Simulation summary

formula  system  method  remark  result
F-43m phase of ZnSe with N-for-Se substitution at 6.25% of the Se positions (doping level 1.4×10²¹ cm⁻³)  neutral dopants in a periodic supercell, undoped r2SCAN lattice parameters, without SOC  HSE06 on r²SCAN geometries  not checked against measurements  rms hole–defect scattering matrix element of the dopant multiplied by supercell volume Ω, for q = 0.78 Å⁻¹ at 0.21 eV from the valence band maximum 14 eV Å³
GaAlAs2 (P-4m2) with Si on 6.25% of the As sites (1.4×10²¹ cm⁻³)  ordered alloy, periodic array of neutral dopants, at the undoped r2SCAN lattice, no spin-orbit coupling  LAK on r²SCAN geometries  not checked against measurements  rms hole–defect scattering matrix element of the dopant multiplied by supercell volume Ω, for q = 0.78 Å⁻¹ at 0.23 eV from the valence band maximum 100 eV Å³
heavily doped ZnTe (F-43m) with 3.12% substitution of Zn by Na ([Na] = 5.6×10²⁰ cm⁻³)  periodically arranged neutral impurities, cell dimensions from r2SCAN+rVV10 for the undoped crystal, no spin-orbit interaction  TASK on r²SCAN geometries  not checked against measurements  rms hole–defect scattering matrix element of the dopant multiplied by supercell volume Ω, for q = 0.52 Å⁻¹ at 0.21 eV from the valence band maximum 64 eV Å³